First-principles data

According to HSE06, on r²SCAN+rVV10's cells, SrAu2S2 in #141 has a HSE06 band gap volume deformation potential of 5.24 eV and a dE_g/dP (HSE06) of -121.0 meV per GPa.
According to DFT-r2SCAN, WMoReB6 in #156 has an enthalpy of formation of -0.40 eV/atom.
When BaF2 (Pnma) is measured, the density is 5.409 g/cm³ (orthorhombic). When BaF2 (fluorite, Fm-3m) is measured, the smallest direct gap is 11.0 eV (single crystal, Γ15-Γ1 interband transition, above exciton peak, reflection spectra). According to r²SCAN0, orthorhombic BaF2 in #62 has a calculated direct band gap of 10.34 eV, a calculated density of 5.49 g/cm3 and an energy relative to competing phases of 24 meV atom⁻¹.
According to r²SCAN linear response, Monte Carlo, PbCuO2 in #74 (transition: Néel) has an antiferromagnetic ordering temperature T_N from linear-response exchange parameters of 147 K.